Computed values

Calculations on Cs₃PtRbTe(100) (No. 31) (slab: large) with the study of adsorption in HSE06 (starting from r2SCAN+rVV10's structures) yield an adsorption energy of H by HSE06 of -0.26 eV. Calculations on FeGa₄Ge₃Ni₂₄(110) (No. 221) with r2SCAN meta-GGA yield a surface energy of 2.18 J/m². With r2SCAN meta-GGA, we obtain for Co₃FeGaGeTi₂(311) (No. 67) a surface energy of 2.48 J/m². Calculations on Rb₂S₄Zn₃ (No. 72) with r2SCAN+rVV10 yield a density of 3.90 g/cm³, an energy above competing phases of -28 meV/atom and a cohesive energy of 3.27 eV/atom. Calculations on La₂O₂Te₂Zn (No. 137) with r2SCAN meta-GGA yield a net moment of 0.00 μB per atom. Calculations on Sb₈ScSe₈Ta₄₀ (No. 123) with r2SCAN meta-GGA yield a mean surface energy of the equilibrium shape of 0.48 J/m², a share of the equilibrium shape on its main form of face of 78 %, a flatness of the equilibrium shape of 7.12, an elongation of the equilibrium shape of 1, a sphericity of the equilibrium shape of 0.52 and a formation energy of a 5 nm particle of -0.150 eV per atom. With r2SCAN+rVV10, we obtain for KNaMgSnSe4 (P-42c) a volume of 25.9 Å³ per atom. With HSE06 hybrid DFT, we obtain for F₂H₆Li₃O₆Sb (No. 166) a calculated band gap of 5.91 eV. Calculations on KCo2Al9 (P6/mmm) with DFT (PBEsol) yield a density of 3.18 g/cm³, an energy above competing phases of 2 meV/atom and a states at Fermi level of 0.24 per eV per atom. Calculations on Ca₃CdO₄ (No. 139) with HSE06 hybrid DFT yield a calculated band gap of 3.29 eV. Calculations on ordered Ga₂Sn₀.₈₇₅Ge₀.₁₂₅O₅ (No. 25) with r2SCANh yield a density of 5.95 g/cm³ and an energy above competing phases of 85 meV/atom. With r2SCAN meta-GGA, we obtain for RhTcV₆ (No. 139) a density of 7.92 g/cm³, an energy above competing phases of 13 meV/atom, a cohesive energy of 5.29 eV/atom and a states at Fermi level of 0.53 per eV per atom. Calculations on ZnS (Cmcm) with rev-vdW-DF2 yield a net moment of 0.00 μB per atom. Calculations on In2GaAlAs4 (P2221) with r2SCAN meta-GGA yield a density of 5.11 g/cm³, an energy above competing phases of 6 meV/atom and a cohesive energy of 3.30 eV/atom. In the lab, As4O6 (Fd-3m) shows a formation enthalpy of -1314 kJ/mol, or -1.3614 eV/atom (octahedral, 298 K). With r2SCAN meta-GGA, we obtain for arsenolite (As₄O₆) (No. 227) an energy of formation of -1.25 eV per atom. With r2SCAN meta-GGA, we obtain for Co₂GeV (No. 225) a volume of 11.7 Å³ per atom. Calculations on AlCuY₂ (No. 38) with r2SCAN meta-GGA (remark: the magnetic order is undecided) yield a largest atomic moment of 0.11 μB, a magnetisation of 0.07 T and a size of the spin polarisation at Fermi level of 27 %. With r2SCAN+rVV10, we obtain for B₂BaC₅ (No. 5) a density of 3.49 g/cm³, a cohesive energy of 6.92 eV/atom and a states at Fermi level of 0.01 per eV per atom. Calculations on O₁₂P₄RbY (No. 14) with r2SCAN meta-GGA yield a density of 3.38 g/cm³, an energy above competing phases of -17 meV/atom and a cohesive energy of 5.59 eV/atom. Calculations on InNi₃S₂Sn (No. 10) with r2SCAN meta-GGA yield a shear modulus of 39 GPa and a Young's modulus of 102 GPa. With r2SCAN meta-GGA, we obtain for the (11-1) surface of La4Ga2O9 (P21/c) a surface energy of 1.00 J/m². Calculations on FeK₈S₁₆Sb₇ (No. 5) with HSE06 hybrid DFT yield a calculated band gap with spin-orbit coupling of 1.85 eV. With HSE06 hybrid DFT, we obtain for Ge₅KP₇ (No. 10) a calculated band gap of 0.78 eV. With SCAN, we obtain for Na₈OS₃ (No. 139) a density of 2.03 g/cm³. With r2SCAN meta-GGA, we obtain for PdRaSi(100) (No. 198) a surface energy of 0.85 J/m². Calculations on ordered Na₀.₅Li₂.₅Co₄Al₅ (No. 99) with DFT (PBEsol) yield a volume of 14.2 Å³ per atom. With r2SCAN meta-GGA, we obtain for As₃Ga₃HgSe₂Zn (No. 1) a net moment of 0.00 μB per atom. With r2SCAN meta-GGA, we obtain for O₁₂SbW₂Y₃(110) (No. 7) a surface energy of 0.97 J/m². With r2SCAN meta-GGA, we obtain for Be₅CuHf₃ (No. 189) a shear modulus of 96 GPa and a Young's modulus of 232 GPa. Calculations on CaPt (Cmcm) with r2SCAN meta-GGA yield a density of 8.56 g/cm³, a cohesive energy of 4.82 eV/atom and a states at Fermi level of 0.132 per eV per atom. With r2SCANh, we obtain for Cu₃Te₄V (No. 215) a volume of 25.9 Å³ per atom. Calculations on Al₇GaLa₇O₂₄Pb (No. 1) with r2SCANh yield a calculated band gap of 1.76 eV.